We ran HSE06 on RbMgP (space group P4/nmm) and found that its volume is 26.8 Å³ per atom.
When Ba2CeTcO6 (barium cerium technetium oxide) (space group No. 225) is calculated with r²SCAN+U, the volume is 15.2 Å³ per atom.
When Mo14 O76 Te1 V14 (space group No. 146) is calculated with r²SCAN+rVV10, the volume is 14.0 Å³ per atom.
We ran PBEsol on intermetallic NiRhAl2 (space group No. 225) and found that its volume is 12.6 Å³ per atom.
We ran HSE06 on As1 La2 O2 Sb1 Zn2 (space group No. 51) and found that its volume is 20.4 Å³ per atom.
When chalcopyrite Ga2AsP (space group No. 122) is calculated with r²SCAN, the volume is 21.4 Å³ per atom.
When P1 Pt12 Si5 (space group No. 123) is calculated with r²SCAN, the volume is 15.5 Å³ per atom.
When AgBi5Ta4O18 (silver bismuth tantalum oxide) (space group No. 8) is calculated with HSE06, the volume is 13.8 Å³ per atom.